Calculated properties

When self-trapped holes (a peroxide at charge +2) in amorphous Ga-Zn oxide (Ga:Zn = 1:2) (sites at the valence band top, averaged) is calculated with r2SCAN meta-GGA (remark: a learned potential made the glass; not checked against measurements, and a related check on crystals missed), the trap depth E_c − E_t (2+/0) is 1.90 eV and the trap level E_t − E_v (2+/0) is -0.39 eV.